Simulation summary

compound, space group, case, method, remark, ΔH_f [eV atom⁻¹], experimental value
ordered PtSi₀.₂₅Ge₀.₇₅, I4mm, -, DFT-LDA, doubtful: it includes the strain energy of another functional's geometry, -0.44, -
barium titanium oxide (BaTiO₃), Amm2, -, DFT (PBE), -, -3.07, BaTiO3 (P4mm): formation enthalpy -1659.8 kJ/mol (298 K)
Li3Ag, Fm-3m, -, SevenNet-l3i5 (machine-learned potential), -, -0.17, -
Sc4O3Se3, -, sheet, DFT (PBE), -, -2.41, -
ordered WS₀.₅Se₁.₅, Pmn2₁, -, PET-OMat-S+D3(BJ) (machine-learned potential), -, -0.65, -
lead zinc bismuth bromide (PbZnBiBr), P6̄m2, -, rev-vdW-DF2, -, -0.28, -
Ca3TiCAs2, P-6m2, -, MACE-MPA-0 (machine-learned potential), -, -0.36, -
Ca2DyCoSb3, Pnma, -, DFT (PBE), -, -0.71, -
Al₃In₂NSb₄, R3m, -, r2SCAN meta-GGA, doubtful: it includes the strain energy of another functional's geometry, -0.04, -
HfZr3S8, P-43m, -, r2SCAN meta-GGA, -, -1.58, -
silver hafnium oxide (Ag₂Hf₂O₅), P4/mmm, -, DFT (PBE), -, -2.10, -
Cu3In5Al, P3m1, -, DFT (PBE), doubtful: it includes the strain energy of another functional's geometry, 0.07, -
ordered Si₀.₅Sn₀.₅, R3̄m, -, r2SCAN meta-GGA, doubtful: it includes the strain energy of another functional's geometry, 0.26, -
GeSi₂N₄, Pm, -, WC, doubtful: it includes the strain energy of another functional's geometry, -0.93, -
intermetallic CuIn, R3̄m, -, DFT (PBE), -, 0.18, -
Au₆BSi₂, P6̄2m, -, DFT (PBEsol), -, 0.23, -
intermetallic NiPd, P6̄m2, -, r2SCAN meta-GGA, -, 0.10, -
cesium zinc chloride (Cs₃ZnCl₅), I4/mcm, -, PET-OMat-S (machine-learned potential), -, -1.93, -
osmium gallium phosphide (Os₂GaP), P2₁, -, r2SCAN meta-GGA, doubtful: it includes the strain energy of another functional's geometry, -0.14, -
Cd₃Se₂Te, Immm, -, DFT (PBE), -, -0.40, -
ScSbS₃, -, nanosheet, DFT (PBEsol), -, -1.07, -
MgCd4Se2Te3, I-4m2, -, DFT (PBEsol), -, -0.56, -
intermetallic CoGa, R3̄m, -, DFT (PBEsol), -, -0.13, "CoGa (B2, Pm-3m): formation enthalpy -71 kJ/mol, or -0.37 eV/atom"
magnesium scandium hafnium oxide (MgSc₂HfO₆), P3̄m1, -, MACE-MPA-0 (machine-learned potential), doubtful: it relaxed to a cell whose proportions differ from the given one's by over 8%, -3.31, -
intermetallic NiAl₃, P6̄m2, -, PET-OMat-S (machine-learned potential), -, -0.20, "NiAl3 (orthorhombic, Pnma): formation enthalpy -150.6 kJ/mol (298 K)"
Sr₂SbNbO₆, Pmm2, -, r2SCAN meta-GGA, -, -2.49, -
scandium vanadium silicide (ScVSi₂), Pmma, -, DFT (PBE), -, -0.34, -
intermetallic RuCo₂PtAl₄, Cmmm, -, DFT-LDA, doubtful: it includes the strain energy of another functional's geometry, -0.77, -
intermetallic Au₅Pd, R32, -, DFT (PBE), -, -0.05, -
SrHfNi2Sb2, R3m, -, MS2, doubtful: it includes the strain energy of another functional's geometry, -0.64, -
VW3, Cmmm, -, PET-OMat-S (machine-learned potential), -, -0.05, -
Li₂SO₄, Cmcm, -, r2SCAN+D3(BJ), doubtful: it includes the strain energy of another functional's geometry, -2.03, Li2SO4 (P21/c): formation enthalpy -1434 kJ/mol (298 K)